K2TaNbO6 in Cm, +2% uniaxial strain along [001], other dimensions held by DFT-r2SCAN (remark: without LO-TO splitting) => highest zone-center phonon 834 cm-1
Al3NiPt2 in P-4m2 by WC => density of states within about 0.2 eV of the Fermi level 0.509 states/eV per atom